Calculated properties

With BEEF-vdW on rescaled rev-vdW-DF2 geometries, we obtain for inward H transport at the C54-TiSi<sub>2</sub>(131) surface terminated by both Si and Ti (axes a < b < c, the most weakly bound atom of an adsorbed layer of 9.5 H atoms/nm² (7 per cell), with the others left on the surface, from its most stable site up to 2.15 Å deep to that 2.15 to 4.3 Å deep) (remark: not checked against measurements) an overall energy barrier without zero-point correction of 0.46 eV.